{"formula": "Ca2SnS4", "sg": "Pbam", "case": "(100)-oriented surface, film thickness 7.0 Å", "xc": "PET-OMat-S (machine-learned potential)", "surface formation energy [J/m2]": 0.79}
{"formula": "Co2AlGe2", "sg": "P-3m1", "xc": "PBEsol", "electronic density of states near the Fermi level (within about 0.2 eV) [states/eV per atom]": 0.374}
{"formula": "ScCuB", "sg": "Cmcm", "case": "(100)-oriented surface, film thickness 5.1 Å", "xc": "r²SCAN", "electron work function [eV]": 4.11}
{"formula": "orthorhombic AgCNS", "case": "Se_Ag, 1 in every 8 substituted", "xc": "PBEsol", "a-axis lattice constant [angstrom]": 7.323, "lattice constant b [angstrom]": 10.94, "unit-cell edge length c [angstrom]": 3.913, "mean distance between the dopant and the closest atom [angstrom]": 1.808, "volume change per atom [%]": -0.914}
{"formula": "D022 tantalum trialuminide", "xc": "r2SCAN+rVV10", "electronic density of states near the Fermi level (within about 0.4 eV) [states/eV per atom]": 0.163}
{"formula": "Ag2SiSTe2", "sg": "Cmc2_1", "xc": "r²SCAN", "mean atomic volume [Å³ per atom]": 26.9}
{"formula": "wurtzite-stannite Cu2HgSiS4", "case": "Pb_Hg, 1 in every 4 substituted", "xc": "WC", "computed largest Eg near the Fermi energy [eV]": 0.667, "computed HOMO-LUMO gap [eV]": 0.667}
{"formula": "HgGeSe", "sg": "P3m1", "case": "Zn_Hg, 1 in every 9 substituted", "xc": "PET-OMat-S (machine-learned potential)", "ΔE_sub [eV]": 0.35}